1. rhombohedral Hg1 Mn1 Te2 (R3m, No. 160): GGA-PBEsol (remark: not the ground state) volume per atom 32.1 A^3/atom
2. Al1 N1, 2D form: r²SCAN calculated band gap Eg 3.47 eV
3. CdSnAs2 (R-3m), Al substituting for Sn, 1 in 7: MACE-MPA-0 (machine-learned potential) substitution energy -0.29 eV
4. monoclinic Re1 S3 Te1 W1 (P2_1/m, No. 11), 2D form, 2 monolayers: rVV10 electron work function 4.06 eV